Calculated properties

Crystal  Symmetry  Case  Theory  Remark  Result  experiment
CrPAs  C2/m, No. 12  -  PBEsol  -  density of states within about 0.2 eV of the Fermi energy 0.266 states/eV per atom  -
VMoS4  P-6m2, No. 187  As_S center (next to 3 Mo), 1 out of 16  PBE+D3(BJ)  -  lattice constant a 3.160 angstrom; cell length c 11.63 angstrom; average bond length at the dopant site (3 nearest neighbors) 2.543 angstrom; per-atom volume change ΔV/V_0 -0.640 %  -
rocksalt NaBr(110) slab  -  10.6 Å slab  HSE06  -  ionisation energy 6.80 eV  -
PbGaIn2Sr2  P3m1, No. 156  neutral V_Pb center, relative to the pure elements, supercell of 24 atoms  PBE  -  formation energy 0.68 eV  -
trigonal Te(10-11) slab  P3121, No. 152  12.6 Å slab  PBE  doubtful: the cells may differ in a second way, such as a distortion that only some of them made, so their differences needn't come from the stated change  specific surface energy 0.26 J/m²  -
Hg2SiO4  Fddd, No. 70  neutral V_Hg center, 28-site supercell  LDA  doubtful: the moment doesn't fit the electron count, so bands are partly filled on this k-mesh  calculated largest gap near E_F 1.375 eV; calculated ε(lowest unoccupied) − ε(highest occupied) 0.000 eV  -
CdSrF4  P4/mmm, No. 123  -  vdW-DF  -  direction-averaged hole mass m_h (harmonic mean) 2.198 m_e  -
wurtzite InN(10-10) slab  P63mc, No. 186  6.1 Å slab  r2SCAN+D3(BJ)-ATM  -  ionisation energy 5.25 eV  -
zincblende HgSe  F-43m, No. 216  -  r2SCAN  -  lattice constant a 6.193 angstrom; density ρ 7.817 g/cm3; average distance from each atom to its closest neighbor 2.682 angstrom; minimum atomic pair distance r_min 2.682 angstrom  a = 6.084 Å (zincblende, 298 K), density = 8.245 g/cm³ (298 K)
RuFe(001) slab  Fd-3m, No. 227  3.7 Å slab  optB88-vdW  not the ground state  density of states within about 0.2 eV of the Fermi energy 1.453 states/eV per atom; spin polarisation in the vicinity of the Fermi level -3.38 %; highest spin moment of any atom 2.792 μ_B  -
GaInPAs(010) slab  Pm, No. 6  14.2 Å slab  PBE  -  ionisation energy 4.95 eV  -
ordered In0.5Al0.5N  Pna21, No. 33  -  PBEsol  -  lattice constant a 5.715 angstrom; unit cell dimension b 6.636 angstrom; cell length c 5.363 angstrom; density ρ 5.546 g/cm3; average distance from each atom to its closest neighbor 1.955 angstrom; minimum atomic pair distance r_min 1.886 angstrom  -
ordered Hf0.5Ti0.5O2(100) slab  I-4m2, No. 119  3.9 Å slab  HSE06  -  calculated minimum direct band gap 5.611 eV  -
ordered PbSe0.625S0.375  -  two-dimensional (2D) nanosheet  r2SCAN  -  average electron effective mass 0.16 m_e  -
Ge3C(11-20) slab  R3m, No. 160  7.3 Å slab  PET-OMat-S (machine-learned potential)  -  specific surface energy 0.49 J/m²  -
ZnCd2MgO4  Pmmm, No. 47  -  r2SCAN  -  average bond length from Cd to its 6 closest atoms 2.261 angstrom  -